Simulation summary

Bi6WO12 in R-3, Pb on Bi's site
functional: r2SCAN+rVV10 with HSE06 band edges
transition level above valence band (+1/-1): 1.01 eV
transition level below conduction band (+1/-1): 2.31 eV

zincblende indium phosphide, Cd_{In}–C_{P} complex
functional: r²SCAN
remark: C_P–Cd_In(+2) can rearrange into a lower defect; the host may rearrange around C_P–Cd_In(+2); C_P–Cd_In can rearrange into a lower defect
transition level above valence band (+2/-1): -0.19 eV

6H-zinc sulfide in P6₃mc, Cu_{Zn}, 2b site (1/3, 2/3, 0.83)
functional: HSE
transition level above valence band (0/-1): 1.05 eV
transition level below conduction band (0/-1): 2.35 eV
experimental value: ZnS (phase not stated): defect level above the valence band = 1250 meV (for Cu, acceptor); ZnS (zinc blende, F-43m): defect level above the valence band = 1.2 eV (for Cu, acceptor)

Bi3InMo2O12 in C2/c, Mo vacancy
functional: DD-RSH-CAM
remark: further charges may be stable
transition level above valence band (+1/-2): 2.06 eV
transition level below conduction band (+1/-2): 2.66 eV
transition level above valence band (-2/-6): 3.19 eV
transition level below conduction band (-2/-6): 1.52 eV

rhombohedral ordered Ga₀.₈Al₀.₂Sb in R3m, Mg_{Al}
functional: DD-RSH-CAM
transition level above valence band (0/-1): 0.02 eV
transition level below conduction band (0/-1): 1.05 eV

trigonal Cs₂Sn(NH₂)₆ in P3̄, V_{Cs}
functional: DD-RSH-CAM
remark: further charges may be stable
transition level above valence band (0/-1): 2.14 eV
transition level below conduction band (0/-1): 3.82 eV

ilmenite magnesium metastannate, Li_{Mg}
functional: DD-RSH-CAM
transition level above valence band (+1/0): 1.95 eV
transition level below conduction band (+1/0): 4.08 eV
transition level above valence band (0/-1): 2.29 eV
transition level below conduction band (0/-1): 3.74 eV

wurtzite GaN in P63mc, Si on N's site
functional: HSE
transition level above valence band (+3/+1): 0.87 eV
transition level below conduction band (+3/+1): 2.33 eV
transition level above valence band (+1/0): 1.26 eV
transition level below conduction band (+1/0): 1.94 eV
transition level above valence band (0/-1): 1.80 eV
transition level below conduction band (0/-1): 1.39 eV
experimental value: GaN (P63mc): defect level below the conduction band = 17 meV (for Si, donor, activation energy), defect level below the conduction band = 30 meV (for Si, donor, Hall effect and photoluminescence), defect level above the valence band = 224 meV (for Si, acceptor on N site, low concentration)